DFT results

| Crystal | Symmetry | System | Functional | Result |
|---|---|---|---|---|
| trigonal LiBaGaF$_6$ | P312, No. 149 | - | DFT-PBE | calculated bandgap 6.14 eV |
| trigonal ordered Sn$_{0.5}$Ge$_{0.5}$S$_2$ | P-3m1, No. 164 | - | rev-vdW-DF2 | volume 21.4 A^3/atom |
| orthorhombic Co$_7$Cu$_3$ | Amm2, No. 38 | +2% axial strain in the [010] direction | PET-OMat-S (machine-learned potential) | volume 11.2 A^3/atom |
| cubic Co$_3$Fe | Pm-3m, No. 221 | - | DFT-PBEsol | Debye temperature from elastic constants 495.9 K |